Simulation summary

C17H13AgClN3S in #2 by r2SCAN+rVV10 => electron density of states mass 5.8 m_e, effective density of conduction states at 300 K 3.5e+20 per cm³, distance to the next conduction band 0.02 eV, hole mass 14 m_e, hole density of states mass 11 m_e, effective density of valence states at 300 K 9.5e+20 per cm³
TlHoSe2 in #166 by r2SCAN+rVV10 => electron density of states mass 2.5 m_e, effective density of conduction states at 300 K 1e+20 per cm³, distance to the next conduction band 0.00 eV, hole mass 0.28 m_e, hole density of states mass 0.31 m_e, effective density of valence states at 300 K 4.3e+18 per cm³
PbCd2ZnF8 in #10 by DFT-r2SCAN => electron density of states mass 0.96 m_e, effective density of conduction states at 300 K 2.3e+19 per cm³, distance to the next conduction band 1.90 eV, hole mass 2.1 m_e, hole density of states mass 3.4 m_e, effective density of valence states at 300 K 1.6e+20 per cm³
NaAsSe3 in #4 by r2SCAN+rVV10 => electron density of states mass 0.41 m_e, effective density of conduction states at 300 K 6.6e+18 per cm³, distance to the next conduction band 0.68 eV, hole mass 1.6 m_e, hole density of states mass 4.4 m_e, effective density of valence states at 300 K 2.3e+20 per cm³
AgIrTe2 in #166 by r2SCAN+rVV10 => electron density of states mass 0.85 m_e, effective density of conduction states at 300 K 2e+19 per cm³, distance to the next conduction band 2.25 eV, hole mass 1.3 m_e, hole density of states mass 3.5 m_e, effective density of valence states at 300 K 1.6e+20 per cm³
PrNdO2Cl2 in #99 by DFT-r2SCAN => electron density of states mass 0.53 m_e, effective density of conduction states at 300 K 9.6e+18 per cm³, distance to the next conduction band 0.43 eV, hole mass 2.6 m_e, hole density of states mass 14 m_e, effective density of valence states at 300 K 1.4e+21 per cm³
KNa2AgBr4 in Cmcm by r2SCAN+rVV10 => electron density of states mass 0.38 m_e, effective density of conduction states at 300 K 5.9e+18 per cm³, distance to the next conduction band 0.60 eV, hole mass 2.5 m_e, hole density of states mass 4.2 m_e, effective density of valence states at 300 K 2.2e+20 per cm³
InBr3 in #148 by r2SCAN+rVV10 => electron density of states mass 0.41 m_e, effective density of conduction states at 300 K 6.5e+18 per cm³, distance to the next conduction band 0.55 eV, hole mass 3.0 m_e, hole density of states mass 10 m_e, effective density of valence states at 300 K 8.3e+20 per cm³
C10H10O2S2 in #15 by r2SCAN+rVV10 => electron density of states mass 2.6 m_e, effective density of conduction states at 300 K 1e+20 per cm³, distance to the next conduction band 0.04 eV, hole mass 11 m_e, hole density of states mass 11 m_e, effective density of valence states at 300 K 9.3e+20 per cm³
C8H9ClN4O in #2 by r2SCAN+rVV10 => electron density of states mass 3.0 m_e, effective density of conduction states at 300 K 1.3e+20 per cm³, distance to the next conduction band 0.19 eV, hole mass 7.9 m_e, hole density of states mass 7.1 m_e, effective density of valence states at 300 K 4.8e+20 per cm³
SrCaZnP2 in Cmc21 by DFT-r2SCAN => electron density of states mass 0.49 m_e, effective density of conduction states at 300 K 8.7e+18 per cm³, distance to the next conduction band 1.13 eV, hole mass 0.58 m_e, hole density of states mass 0.64 m_e, effective density of valence states at 300 K 1.3e+19 per cm³
La2Ti3O9 in #2 by DFT-r2SCAN => electron density of states mass 4.9 m_e, effective density of conduction states at 300 K 2.7e+20 per cm³, distance to the next conduction band 0.29 eV, hole mass 4.3 m_e, hole density of states mass 6.4 m_e, effective density of valence states at 300 K 4.1e+20 per cm³
KAg2ScCl6 in #146 by r2SCAN+rVV10 => electron density of states mass 14 m_e, effective density of conduction states at 300 K 1.3e+21 per cm³, distance to the next conduction band 0.02 eV, hole mass 2.1 m_e, hole density of states mass 7.6 m_e, effective density of valence states at 300 K 5.2e+20 per cm³
K3ZnBr5 in #140 by r2SCAN+rVV10 => electron density of states mass 0.40 m_e, effective density of conduction states at 300 K 6.4e+18 per cm³, distance to the next conduction band 1.14 eV, hole mass 2.7 m_e, hole density of states mass 2.3 m_e, effective density of valence states at 300 K 8.5e+19 per cm³
ZnIn3AsTe4 in #1 by r2SCAN+rVV10 => electron density of states mass 0.10 m_e, effective density of conduction states at 300 K 8.5e+17 per cm³, distance to the next conduction band 1.84 eV, hole mass 0.55 m_e, hole density of states mass 1.1 m_e, effective density of valence states at 300 K 2.9e+19 per cm³
Y(SH)3 in P63/m by DFT-r2SCAN => electron density of states mass 0.57 m_e, effective density of conduction states at 300 K 1.1e+19 per cm³, distance to the next conduction band 0.52 eV, hole mass 0.84 m_e, hole density of states mass 0.88 m_e, effective density of valence states at 300 K 2.1e+19 per cm³
C11H24BrNO2 in #2 by r2SCAN+rVV10 => electron density of states mass 7.5 m_e, effective density of conduction states at 300 K 5.1e+20 per cm³, distance to the next conduction band 0.07 eV, hole density of states mass 19 m_e, effective density of valence states at 300 K 2.1e+21 per cm³, distance to the next valence band 0.00 eV
Li2Ta4O11 in #167 by DFT-r2SCAN => electron density of states mass 3.5 m_e, effective density of conduction states at 300 K 1.6e+20 per cm³, distance to the next conduction band 0.12 eV, hole mass 2.9 m_e, hole density of states mass 4.7 m_e, effective density of valence states at 300 K 2.5e+20 per cm³
Mn2SiO4 in Pnma by r2SCAN+U => electron density of states mass 0.43 m_e, effective density of conduction states at 300 K 7.2e+18 per cm³, distance to the next conduction band of its spin 0.98 eV, hole mass 3.5 m_e, hole density of states mass 4.4 m_e, effective density of valence states at 300 K 2.4e+20 per cm³
Mn2Nb3VO12 in #7 by r2SCAN+U => electron density of states mass 11 m_e, effective density of conduction states at 300 K 8.8e+20 per cm³, distance to the next conduction band of its spin 0.00 eV, distance to the conduction bottom of the other spin 0.31 eV, hole mass 8.6 m_e, hole density of states mass 7.4 m_e
Rb2CeSb2O6 in #12 by r2SCAN+rVV10 => electron density of states mass 45 m_e, effective density of conduction states at 300 K 7.6e+21 per cm³, distance to the next conduction band 0.17 eV, hole mass 2.3 m_e, hole density of states mass 4.7 m_e, effective density of valence states at 300 K 2.5e+20 per cm³
Mo4(P4O13)(PO4)(P2O7) in #2 by r2SCAN+U => electron density of states mass 16 m_e, effective density of conduction states at 300 K 1.7e+21 per cm³, distance to the next conduction band of its spin 0.00 eV, hole density of states mass 14 m_e, effective density of valence states at 300 K 1.3e+21 per cm³, distance to the next valence band of its spin 0.00 eV
Na2CS3 in #15 by DFT-r2SCAN => electron density of states mass 1.7 m_e, effective density of conduction states at 300 K 5.5e+19 per cm³, distance to the next conduction band 0.11 eV, hole mass 1.6 m_e, hole density of states mass 5.1 m_e, effective density of valence states at 300 K 2.9e+20 per cm³
C10H2F4 in #14 by r2SCAN+rVV10 => electron density of states mass 11 m_e, effective density of conduction states at 300 K 9.1e+20 per cm³, distance to the next conduction band 0.00 eV, hole mass 4.0 m_e, hole density of states mass 3.9 m_e, effective density of valence states at 300 K 1.9e+20 per cm³